Simulation summary

Within HSE06 hybrid DFT, Mg3S2Te (P-3m1) is found to have a calculated band gap of 0.83 eV.

Within RS-DDH, the potassium vanadium chloride KVCl6 (F-43m) (under uniaxial strain of -2% in the [111] direction) is found to have a calculated band gap of 2.72 eV.